First-principles data

Calculations on the step along [001] on the (110) surface of Cu in Fm$\bar{3}$m (unreconstructed monolayer-high step modeled by a (210) vicinal slab with 3.8 Å terraces, at the Cu site having 9 neighbors within a radius of 3.03 Å) with PBEsol yield an outward displacement from the bulk site (normal to the vicinal surface) of -0.01 Å, a mean change in its bond lengths from the bulk of -0.8 % and a centre of its occupied d states (relative to the Fermi level) of -2.57 eV.
Calculations on a (100)-oriented surface of Ga$_2$O$_3$ in C2/m (β-gallia-type structure, axes b < c < a, β = 104°, 17.9 Å slab, relaxed in the 1×1 cell, cut between atomic planes 1.83 Å apart, with O outermost on both sides, for the Ga atom 0.27 Å below the outermost atom) with r2SCAN yield an outward displacement from the bulk site of -0.11 Å, a lateral displacement from the bulk site of 0.07 Å, a Bader charge of 1.96 e and a shortest Ga-O distance of 1.897 Å.
With PBEsol, we obtain for the open step along [11-2] on the (111) surface of CoSi2 (fluorite structure, unreconstructed, terrace ending in a whole Si-Co-Si layer, one layer high, from the vicinal (132) surface with terraces 7.5 Å wide, third lowest-energy edge termination in PBEsol at midway chemical potentials, whose least coordinated atom is Co with 4 neighbours, with 1 fewer Si atom per period than the crystal and its terraces would have, for the Co atom with 6 neighbours within 2.76 Å) an outward displacement from the bulk site (normal to the vicinal surface) of -0.03 Å, a mean change in its bond lengths from the bulk of -0.8 % and a centre of its occupied d states (relative to the Fermi level) of -2.00 eV.
Calculations on a (210)-oriented surface of AlRu in Pm$\bar{3}$m (slab thickness 16.0 Å, surface cell 1×1, ions relaxed, plane spacing d = 0.67 Å at the cut, as-cut terminations Ru and Al, Ru side, Al atom at depth 0.55 Å (outermost atom at 0)) with r2SCAN (remark: r2SCAN probably overstates the clean faces' magnetism) yield an outward displacement from the bulk site of -0.05 Å, a lateral displacement from the bulk site of 0.03 Å, a Bader charge of 1.62 e, a shortest Al-Ru distance of 2.531 Å and an atomic magnetic moment of 0.04 μB.
Calculations on the step along [0001] on the (10-10) surface of Ru in P63/mmc (unreconstructed, terrace ending in a close pair of planes, one layer high, from the vicinal (3-1-20) surface with terraces 6.7 Å wide, second lowest-energy edge termination in PBEsol, whose least coordinated atom is Ru with 5 neighbours, for the Ru atom with 10 neighbours within 3.15 Å) with PBEsol yield an outward displacement from the bulk site (normal to the vicinal surface) of 0.01 Å, a mean change in its bond lengths from the bulk of -0.2 % and a centre of its occupied d states (relative to the Fermi level) of -3.00 eV.
Calculations on the step along [1-11] on the (110) surface of WSi$_2$ (C11b structure, unreconstructed, one layer high, from the vicinal (2 1 -1) surface with terraces 5.9 Å wide, third lowest-energy edge termination in PBEsol at midway chemical potentials, whose least coordinated atom is W with 5 neighbours, with 1 fewer Si atom per period than the crystal and its terraces would have, for the W atom with 5 neighbours within 3.13 Å) with PBEsol yield an outward displacement from the bulk site (normal to the vicinal surface) of -0.20 Å, a mean change in its bond lengths from the bulk of -3.8 % and a centre of its occupied d states (relative to the Fermi level) of -2.06 eV.
Calculations on the (210) surface of TiN in Fm-3m (16.1 Å slab, relaxed in the 1×1 cell, cut between atomic planes 0.95 Å apart, with Ti and N outermost on both sides, for the outermost N atom) with r2SCAN (remark: r2SCAN probably overstates the clean faces' magnetism) yield an outward displacement from the bulk site of 0.01 Å, a lateral displacement from the bulk site of 0.09 Å, a Bader charge of -1.68 e and a shortest N-Ti distance of 2.01 Å.
With r2SCAN, we obtain for a (111)-oriented surface of AlRh in Pm$\bar{3}$m (asymmetric 15.5 Å slab cleaved across an interlayer gap of 0.86 Å to expose aluminum and rhodium faces, positions optimized in the 1×1 cell, rhodium face, Rh lying 1.59 Å deeper than the outermost atom) an outward displacement from the bulk site of -0.06 Å, a lateral displacement from the bulk site of 0.00 Å, a Bader charge of -1.64 e and a shortest Rh-Al distance of 2.498 Å.
With PBEsol, we obtain for the step along [010] on the Al-ended (100) surface of AlNi in Pm$\bar{3}$m (vicinal (201), terrace width = 5.7 Å, step height = 1 layer, unreconstructed, minimum-energy edge termination (PBEsol, midpoint μ), CN_min = 8 (Al), Al deficit vs bulk + terraces = 0.5 atoms/period, site: Al with CN = 11, r$_{cut}$ = 2.98 Å) an outward displacement from the bulk site (normal to the vicinal surface) of 0.11 Å and a mean change in its bond lengths from the bulk of 0.7 %.
Calculations on the A step (close-packed, with a square microfacet) on the (111) surface of ScAl$_3$ (L12 structure, unreconstructed, one layer high, from the vicinal (223) surface with terraces 11.6 Å wide, second lowest-energy edge termination in PBEsol at midway chemical potentials, whose least coordinated atom is Al with 7 neighbours, with 0.33 fewer Sc atoms per period than the crystal and its terraces would have, mean over the Al atoms with 9 neighbours within 3.46 Å) with PBEsol yield an outward displacement from the bulk site (normal to the vicinal surface) of 0.15 Å and a mean change in its bond lengths from the bulk of 1.0 %.
With r2SCAN, we obtain for a (11$\bar{2}$0)-oriented surface of GeTe in R3m (polar rhombohedral structure, 16.8 Å slab, relaxed in the 1×1 cell, cut between atomic planes 2.09 Å apart, with Ge and Te outermost on both sides, for the Ge atom 0.24 Å below the outermost atom) an outward displacement from the bulk site of -0.24 Å, a lateral displacement from the bulk site of 0.35 Å, a Bader charge of 0.39 e and a shortest Ge-Te distance of 2.652 Å.
With r2SCAN, we obtain for a (0001)-oriented surface of SiC in P6$_3$mc (4H polytype, 20.1 Å slab, relaxed in the 1×1 cell, cut between atomic planes 1.89 Å apart, with Si outermost on one side and C on the other, on the side cut with C outermost, for the outermost C atom) (remark: may depend on the slab's thickness) an outward displacement from the bulk site of -0.16 Å, a lateral displacement from the bulk site of 0.00 Å, a Bader charge of -2.21 e, a shortest C-Si distance of 1.826 Å and an atomic magnetic moment of 0.43 μB.
Calculations on a (100)-oriented surface of Pt$_2$Si in I4/mmm (15.8 Å thick slab, relaxed (1×1) surface cell, cleaved between planes 1.97 Å apart, both surfaces terminated by Pt and Si, Pt atom 2.06 Å below the topmost atom) with r2SCAN yield an outward displacement from the bulk site of -0.01 Å, a lateral displacement from the bulk site of 0.02 Å, a Bader charge of -0.76 e and a shortest Pt-Si distance of 2.461 Å.
With PBEsol, we obtain for the open step along [11-2] on the (111) surface of NiSi2 (fluorite structure, unreconstructed, terrace ending in a whole Si-Ni-Si layer, one layer high, from the vicinal (021) surface with terraces 3.8 Å wide, third lowest-energy edge termination in PBEsol at midway chemical potentials, whose least coordinated atom is Si with 4 neighbours, stoichiometric, for the Si atom with 7 neighbours within 2.80 Å) an outward displacement from the bulk site (normal to the vicinal surface) of -0.02 Å and a mean change in its bond lengths from the bulk of 0.1 %.
With PBEsol, we obtain for the open step along [11-2] on the (111) surface of Al in Fm$\bar{3}$m (average over 9-fold coordinated Al atoms (neighbors within 3.41 Å) on the stepped (354) surface with 11.4 Å wide terraces and unreconstructed single-layer steps) an outward displacement from the bulk site (normal to the vicinal surface) of 0.03 Å and a mean change in its bond lengths from the bulk of -0.3 %.
Calculations on a (311)-oriented surface of TiC in Fm$\bar{3}$m (C atom 2.25 Å below the topmost atom on the C-terminated side of a relaxed 15.7 Å thick (1×1) slab, other side Ti-terminated, cleaved between planes 0.65 Å apart) with r2SCAN (remark: may depend on the slab's thickness; r2SCAN probably overstates the clean faces' magnetism) yield an outward displacement from the bulk site of -0.01 Å, a lateral displacement from the bulk site of 0.01 Å, a Bader charge of -1.85 e, a shortest C-Ti distance of 2.036 Å and an atomic magnetic moment of 0.00 μB.
With PBEsol, we obtain for the step along [1-10] on the (110) surface of Ta in Im$\bar{3}$m (unreconstructed monolayer-high step modeled by a (3 3 $\bar{2}$) vicinal slab with 4.9 Å terraces, at the Ta site having 9 neighbors within a radius of 3.41 Å) an outward displacement from the bulk site (normal to the vicinal surface) of -0.10 Å, a mean change in its bond lengths from the bulk of -1.8 % and a centre of its occupied d states (relative to the Fermi level) of -1.53 eV.
Calculations on a (111)-oriented surface of C in Fd$\bar{3}$m (slab thickness 18.5 Å, relaxed 1×1 surface cell, interlayer spacing at the cut 1.54 Å, C at a depth of 2.00 Å from the outermost atom) with r2SCAN yield an outward displacement from the bulk site of -0.01 Å, a lateral displacement from the bulk site of 0.00 Å, a Bader charge of -0.01 e, a shortest C-C distance of 1.535 Å and an atomic magnetic moment of 0.14 μB.
With r2SCAN, we obtain for a (100)-oriented surface of Nb in Im$\bar{3}$m (slab thickness 16.5 Å, 1×1 surface unit cell, geometry optimized, interplanar distance at the cut 1.65 Å, uppermost Nb atom) an outward displacement from the bulk site of -0.22 Å, a lateral displacement from the bulk site of 0.00 Å, a Bader charge of -0.09 e and a shortest Nb-Nb distance of 2.737 Å.
With r2SCAN, we obtain for a (110)-oriented surface of Al$_3$Ta in I4/mmm (D022 structure, 16.3 Å slab, relaxed in the 1×1 cell, cut between atomic planes 1.36 Å apart, with Al outermost on one side and Ta and Al on the other, on the side cut with Ta and Al outermost, for the Al atom 1.28 Å below the outermost atom) an outward displacement from the bulk site of 0.09 Å, a lateral displacement from the bulk site of 0.01 Å, a Bader charge of 0.40 e and a shortest Al-Ta distance of 2.713 Å.
With r2SCAN, we obtain for the (001) surface of TiAl3 in I4/mmm (D022 structure, 17.1 Å slab, relaxed in the 1×1 cell, cut between atomic planes 2.14 Å apart, with Al outermost on one side and Ti and Al on the other, on the side cut with Ti and Al outermost, for the Ti atom 0.27 Å below the outermost atom) (remark: r2SCAN probably overstates the clean faces' magnetism) an outward displacement from the bulk site of -0.38 Å, a lateral displacement from the bulk site of 2.70 Å, a Bader charge of 0.74 e and a shortest Ti-Al distance of 2.675 Å.
With PBEsol, we obtain for the B step (close-packed, with a triangular microfacet) on the (111) surface of Ir in Fm$\bar{3}$m (unreconstructed monolayer-high step modeled by a (331) vicinal slab with 5.5 Å terraces, at the Ir site having 9 neighbors within a radius of 3.25 Å) an outward displacement from the bulk site (normal to the vicinal surface) of -0.07 Å, a mean change in its bond lengths from the bulk of -1.6 % and a centre of its occupied d states (relative to the Fermi level) of -3.38 eV.
With PBEsol, we obtain for the open step along [11-2] on the (111) surface of Rh in Fm-3m (unreconstructed, one layer high, from the vicinal (465) surface with terraces 13.3 Å wide, for the Rh atom with 10 neighbours within 3.20 Å) an outward displacement from the bulk site (normal to the vicinal surface) of 0.03 Å, a mean change in its bond lengths from the bulk of -0.2 % and a centre of its occupied d states (relative to the Fermi level) of -2.73 eV.
Calculations on the step along [1-10] on the (110) surface of W in Im$\bar{3}$m (average over 10-fold coordinated W atoms (neighbors within 3.28 Å) on the stepped (5 5 $\bar{2}$) surface with 7.9 Å wide terraces and unreconstructed single-layer steps) with PBEsol yield an outward displacement from the bulk site (normal to the vicinal surface) of -0.08 Å, a mean change in its bond lengths from the bulk of -1.6 % and a centre of its occupied d states (relative to the Fermi level) of -2.50 eV.